First-principles data

initially bare TiN(100), with N replaced by 3 F at 2.8 per nm², recoil ejection of TiF4 from the surface, kick along the outward normal to the group TiF4 as a whole with ligands that it shared with its neighbours, which has 1 Ti-N and 4 F-Ti bonds to the surface and whose Ti lies 0.20 Å below the highest atom, 0.71 nm² cell at 0 K, one trajectory after a recoil of 9.062 eV
functional: r2SCAN molecular dynamics
largest substrate-atom displacement u_max at the instant the emitted TiF4 gets clear: 0.33 Å

initially bare amorphous HfO2, then modified (added HCl: 7.5 per nm²), recoil ejection of H2O from the surface, kick along the outward normal to the group H2O as a whole, which has no covalent bonds to the surface and whose O lies 0.14 Å below the highest atom, 1.19 nm² cell at 0 K, one trajectory after a recoil of 0.671 eV
functional: r2SCAN molecular dynamics
remark: may be off, as the trajectory didn't conserve energy well; a learned potential made the glass
largest substrate-atom displacement u_max at the instant the emitted H2O gets clear: 0.34 Å